Computed values

formula & space group & system & functional & remark & substitution energy [eV] \\
\hline
Pt4Ni4Ge3Si5 & Pm & Fe substituting for Ni (next to 4 Pt and 6 Si), 1 in 8 & MACE-MPA-0 (machine-learned potential) & - & 0.09 \\
PtNiAl$_{2}$ & I4/mmm & Ga$_{\mathrm{Pt}}$, 1 in 8 & r²SCAN+SOC & doubtful: it includes the strain energy of another functional's geometry & 2.52 \\
vacancy-ordered double perovskite cesium hexabromoplatinate(IV) & - & vanadium substitutional on platinum, 1 in 4 & SevenNet-0 (machine-learned potential) & - & -2.21 \\
rock-salt tin monoarsenide & Fm$\bar{3}$m & Ge$_{\mathrm{As}}$, 1 in 16 & DFT (PBE) & - & 0.48 \\